formula  symmetry  system  method  remark  result
HfO2 in the tetragonal P42/nmc phase with 12.5% yttrium and 12.5% niobium substitution on the cation sublattice  -  stress-free, Hf24Y4Nb4O64 SQS supercell, one configuration  HSE06  not checked against measurements; the tetragonal cell is distorted, and is tetragonal only on average  direction-averaged optical permittivity 4.49
O segregated at the fcc Ir Σ5 (310)[001] symmetric tilt GB  -  1.07 at/nm² of solute  PBEsol  the same calculation in r2SCAN missed its lab check  impurity segregation energy at its preferred segregation site, relative to its preferred site in bulk iridium (negative if bound) -1.58 eV
Si–O bond scission in Si(OH)3-OSiH3, a molecular model of SiO2, via acidic hydrolysis with H3O⁺ in water  -  1 further explicit water, etchant at 1 mol/L, associative path  PBE0-D3(BJ)/SMD//B3LYP-D4  this method missed its lab check; with so few waters the separated reactants lie too high, so the etchant seems too reactive  ΔG of the reactant complex vs. separated reactants (25 °C) 18.1 kJ mol⁻¹; ΔG(INT) vs. separated reactants (adduct, 25 °C) 80.1 kJ mol⁻¹; ΔG of the product complex vs. separated reactants (25 °C) 44.6 kJ mol⁻¹
(101) surface of α-cristobalite SiO2 with a single-silanol density of 4.9 nm⁻²  -  C atom (in C6H20HfN3O3Sn; bonded to 3 H and N; one of 6 alike) of the adsorbed product of the step Hf-O-H* + Sn(NMe2)4 → Hf-O-Sn(NMe2)3* + HNMe2 (earlier: HfCl4 binds at O-H and loses Cl as HCl, then H2O replaces the grafted group's Cl with OH, releasing HCl (three times)), θ = 0.61 nm⁻²  HSE06 ΔSCF on r2SCAN+rVV10 geometries  not checked against measurements; the product may have lower forms  C 1s CLS w.r.t. C coordinated to 3 H and 1 N in a free Sn(NMe2)4 molecule 0.46 eV
zinc-blende SiGe  F-43m  Rh on Si's site, an ordered alloy, in its lowest form at each charge  HSE06  not checked against measurements  one third of the trace of the isotropic elastic dipole tensor, Tr(P)/3, in the +1 charge state with the Fermi energy at the valence-band edge (positive if the defect expands the lattice) -0.6 eV
pristine RuAl (110) facet  -  Si atom (bonded to H and 3 N) of intact adsorbed SiH(NMe2)3, θ = 1.00 nm⁻²  r2SCAN ΔSCF on r2SCAN+rVV10 geometries  not checked against measurements; at best metastable, as a reacted form is lower  initial-state part of the Si 2p3/2 shift (relative to Si bonded to H and 3 N in gaseous SiH(NMe2)3, after adding the adsorbate-free surface's work function) 2.48 eV
self-trapped holes (a peroxide at charge +2) in amorphous InGaZnO4 (cooled at 3 K/ps)  -  on atoms within a few Å of an O site at the top of the valence band, originally bonded to Ga at 1.86 Å, Zn at 1.88 Å, In at 2.10 Å, Zn at 2.15 Å  DD-PBE0  a learned potential made the glass; not checked against measurements, and a related check on crystals missed; a single hole may be bound too weakly; one site in one model  correlation energy U -1.29 eV
Ga-doped ZnO (P63mc, 2.08% of Zn sites substituted, 8.8×10²⁰ cm⁻³)  -  without spin-orbit coupling, periodic arrangement of neutral dopant atoms, undoped bulk r2SCAN cell dimensions  HSE06 on r2SCAN geometries  not checked against measurements  E_F − E_C (rigid-band approximation, undoped host at the same electron concentration) 1.011 eV; electronic density of states at E_F from the undoped band structure, rigidly filled with the same number of conduction electrons 1.7e+21 per eV per cm³
GaN  -  substitutional Sb on the Ga site, charge +1, spin 1/2, about C3v symmetry, nucleus: N with 3 Ga at 1.97 Å and 1 Sb at 2.07 Å, 3.44 Å from the atom with the most spin, mean of 3 alike  HSE06  -  local p-channel spin population (PAW-sphere projection) 0.093 electrons
alpha-Al2O3  -  substitutional K on the Al site, charge state -2, off-center K, free-carrier scattering neglected, defect concentration 1×10²⁰ cm⁻³  r2SCAN + T-matrix and Boltzmann transport  this method missed its lab check on dopants that give free carriers; the defect's scattering is probably a little low  average phonon-defect scattering rate at 2 THz 1.1 ns⁻¹; average phonon-defect scattering rate at 3 THz 6.5 ns⁻¹; average phonon-defect scattering rate at 4 THz 47 ns⁻¹; average phonon-defect scattering rate at 6 THz 190 ns⁻¹; average phonon-defect scattering rate at 8 THz 180 ns⁻¹; average phonon-defect scattering rate at 12 THz 230 ns⁻¹
hydrogen-terminated silicon (111) with one Si-H bond per top-layer atom  -  etch step (*Si)SiH3 + HF(g) + H2O(g) → *SiH + H2O(g) + SiH3F(g) (HF breaking the last Si-Si back bond, with H2O as the proton's relay), in-plane cell area of 1.15 nm²  transition-state theory on r2SCAN+rVV10  this method missed its lab check on barriers  base-10 logarithm of the first-order rate constant in s⁻¹ for reaction of the adsorbed reactant at 25 °C -11.8; base-10 logarithm of the first-order rate constant in s⁻¹ for reaction of the adsorbed reactant at 250 °C -2.9; base-10 logarithm of the first-order rate constant in s⁻¹ for reaction of the adsorbed reactant at 600 °C 1.7
amorphous Ga-Zn oxide (Ga:Zn = 2:1)  -  Ga atom (with a share of the trapped electrons; neighbours O at 1.84, 1.93 and 1.99 Å; nearest metal Ga at 2.61 Å; 1.45 Å from the defect) at an O vacancy (charge 0; the missing O was bonded to 3 Ga; nearest metals Ga at 1.4 Å, Ga at 1.6 Å, Ga at 2.3 Å, Ga at 3.4 Å and Zn at 3.4 Å)  r2SCAN ΔSCF  not checked against measurements; a learned potential made the glass  Ga 2p core-level shift (CLS) from the mean Ga binding energy in the pristine film -0.34 eV
B2 TlLi  -  r²SCAN geometry  r2SCAN + SOC + Boltzmann transport with a constant mean free path  the same calculation in r2SCAN missed its lab check  low-field Hall coefficient R_0 at T = 295 K -0.323 ×10⁻¹⁰ m³/C
ZrCl4 on am-HfO2 with a surface OH concentration of 6.7×10¹⁴ cm⁻²  -  undissociated, 0.84 molecules/nm²  rev-vdW-DF2//r2SCAN+rVV10  not checked against measurements; one small patch, and a learned potential made the glass; a bond of the surface opens  electronic adsorption energy ΔE_ads, exothermic negative -2.25 eV
amorphous 3:1:2 indium-gallium-zinc oxide  -  O atom (of a hydroxyl; neighbours Zn at 1.99 Å (which has 4 O), Zn at 2.04 Å (3 O), In at 2.40 Å (6 O); H at 0.995 Å; 1.0 Å from the defect) at interstitial H (charge -1; as a hydroxyl; nearest metals Zn at 2.4 Å, Zn at 2.4 Å, Zn at 2.5 Å, In at 2.8 Å and In at 2.9 Å)  LAK on r2SCAN geometries  such values missed their lab check; a learned potential made the glass; metals trap two of the electrons, and in HSE06 such forms are almost never as stable as charge +1  oxygen-17 quadrupolar coupling C_Q -4.59 MHz; η (EFG) 0.25
Hf0.5Zr0.5O2 (Pca2₁) doped with Si at 6.25% of the cation sublattice  -  (001)-oriented film at -2% epitaxial strain, biaxial, one Hf15Zr15Si2O64 special quasirandom structure, uniform switching through the Pbcm phase, oxygen ions passing through the cation planes  LDA  not checked against measurements  polarization switching barrier 137.1 meV per formula unit; ΔE between final and initial polarization states, E_final − E_initial, with dopants kept on their original sites 1.1 meV per formula unit; switched charge density along c divided by two (P_s) 77.9 μC/cm2
an extra Y atom in amorphous WN  -  relaxed from the largest voids, mean over sites  r²SCAN  this method missed its lab check; a learned potential made the glass; other atoms move most in some hops; some hops don't start from their lowest state; the glass settled further at some sites; single hops understate the barrier to diffusion  energy barrier of the most facile single hop 1.91 eV; transition-state solution energy for the easiest hop, relative to bulk yttrium -0.92 eV
gas-phase dissociative electron attachment e⁻ + InMeCl → InMe + Cl⁻  -  -  B2GP-PLYP-D3(BJ)//ωB97X-D3(BJ)  not checked against measurements  thermochemical onset at 0 K -0.80 eV
1T-HfS2  P-3m1  interstitial As  r2SCAN+rVV10  the guest may have taken a host atom's site  arsenic Bader net charge at a total defect charge of +3 0.88 e
two-atom system of uncharged He and Ge in free space  -  μ < 0 if Ge is δ−, lowest-energy electronic solution found  scalar-relativistic r2SCAN  -  electric dipole moment μ(r = 0.7 Å) -2.35 D; electric dipole moment μ(r = 0.8 Å) -2.31 D; electric dipole moment μ(r = 0.9 Å) -2.22 D; electric dipole moment μ(r = 1 Å) -2.10 D; electric dipole moment μ(r = 1.1 Å) -1.96 D; electric dipole moment μ(r = 1.2 Å) -1.80 D
amorphous 5:1:6 indium-gallium-zinc oxide  -  13 O atoms (those within 4 Å of the defect) at an O vacancy (charge 0; the missing O was bonded to 2 In, 1 Ga and 1 Zn; nearest metals Ga at 1.6 Å, In at 1.8 Å, Zn at 2.3 Å, In at 2.7 Å and In at 3.5 Å)  r²SCAN  not checked against measurements; a learned potential made the glass  average initial-state O 1s BE shift vs. the same atoms in the defect-free cell -0.01 eV
initial complex of Rh(CH2CHCH2)3 with AlCl3 on the gas-phase ligand-exchange pathway to Rh(CH2CHCH2)2Cl + Al(CH2CHCH2)Cl2  -  total electron spin 0  ωB97X-D3(BJ)  -  relative entropy at 298 K and 1 bar (vs. separated reactants) -163.2 J/(mol K); Hirshfeld partial charge summed over the first reactant's atoms 0.40 e
*Al(N(CH3)2)3 + *CuCl → *Al(N(CH3)2)3Cl + *Cu over θ-CuAl2(001) (Al-terminated)  -  -  harmonic transition-state theory on rev-vdW-DF2  this method missed its lab check on barriers; the surface itself rearranges  log10 of the forward rate constant in site⁻¹ s⁻¹ at 200 °C and unit coverages 3.1; log10 of the forward rate constant in site⁻¹ s⁻¹ at 300 °C and unit coverages 4.6; log10 of the forward rate constant in site⁻¹ s⁻¹ at 400 °C and unit coverages 5.7; log₁₀(k_−1/s⁻¹), reverse step, per site with θ = 1 for each reacting adsorbate, T = 300 °C 4.1
gaseous Ga(iPr)  -  name: isopropylgallium  ωB97M-V//ωB97X-D3(BJ)  -  C 2p contribution to the hole orbital after ionisation without geometry relaxation 39 %; Ga 4p contribution to the hole orbital after ionisation without geometry relaxation 27 %; Ga 4s contribution to the hole orbital after ionisation without geometry relaxation 18 %; H 1s contribution to the hole orbital after ionisation without geometry relaxation 8 %; fraction of the vertically ionized orbital outside the occupied free-atom shells 5 %; √⟨r²⟩ of the orbital emptied upon vertical ionization 2.0 Å
CHOH(ad) on a Ru(0001) slab preloaded with 1.9 C5H4Et groups per nm²  -  A = 1.59 nm²  RPBE//rev-vdW-DF2  the same calculation in rev-vdW-DF2 missed its lab check on clean surfaces; an adsorbed state may be short-lived; the clean surface's cell may differ in width  shift in adsorption energy vs. the clean surface (positive if weaker) 0.30 eV
cleavage of hydrogen from surface-bound SiHN(CH3)2, with SiN(CH3)2 and H both staying adsorbed, on C54-TiSi2(111) terminated by silicon  -  -  optB88-vdW//rev-vdW-DF2  the same calculation in rev-vdW-DF2 missed its lab check  activation barrier relative to the adsorbed reactant 0.59 eV
6-atom Pd cluster on single-layer hexagonal BN  -  lowest-energy structure found, unreacted with the surface  rev-vdW-DF2  the same calculation in r2SCAN+rVV10 missed its lab check; the program warned about an electronic state  energy gain per atom on clustering of isolated adatoms (positive if clustering is favorable) 1.11 eV; binding energy of one atom to the rest of the adsorbed cluster, relative to an isolated adatom (positive if bound) 1.54 eV; energy per atom relative to the bulk metal 1.78 eV; E_bind per atom, free-atom reference (positive = stable) 2.24 eV; E_4 + E_2 − E_N (adsorbed clusters, N the total number of atoms) 2.42 eV; E_3 + E_3 − E_N (adsorbed clusters, N the total number of atoms) 3.28 eV
NbSi2  P6222  free-standing 0.48 nm diameter [2-1-10] nanowire, 6 atoms per repeat, as Nb2Si4, 300 K, current along the wire  PBEsol on rescaled r2SCAN geometries  not checked against measurements; partly reconstructed from the ideal cut  ballistic conductance G_b with E_F shifted by -0.2 eV 0.996 G₀; ballistic conductance G_b with E_F shifted by -0.1 eV 0.865 G₀; ballistic conductance G_b with E_F shifted by +0.1 eV 1.78 G₀; ballistic conductance G_b with E_F shifted by +0.2 eV 2.97 G₀
ligand-exchange reaction Si(CH3)3(N(CH3)2) + AlCl3 → SiCl(CH3)2(N(CH3)2) + Al(CH3)Cl2 in the gas phase  -  -  PBE0-D3(BJ)//ωB97X-D3(BJ)  not checked against measurements  298 K activation enthalpy for the singlet channel measured from the separated-reactant asymptote 54.0 kJ mol⁻¹
C  Fd-3m  interstitial Mn, in the lowest form on its migration path  r²SCAN  this method missed its lab check  relaxation volume for q = +1, E_F at the VBM 15.6 Å3; trace of the relaxation volume tensor for q = +1, E_F at the CBM 16.5 Å3
gas-phase dissociative electron attachment e⁻ + AsMe2(iPr) → AsMe2 + iPr⁻  -  -  B2GP-PLYP-D3(BJ)//ωB97X-D3(BJ)  not checked against measurements  thermochemical onset at 0 K 2.85 eV
Bi at the Cu/TiN coincidence phase boundary with (111) planes facing each other and N-terminated TiN  -  most open Cu site substituted (one solute per 0.66 nm²), 4:3 commensurate cells, misorientation 30°, TiN strains -2.4% and -2.4%  r²SCAN  not checked against measurements; an idealized interface, with no sites tried inside the TiN  dopant or impurity segregation energy, bulk Cu substitutional site as zero (negative if trapped) 0.19 eV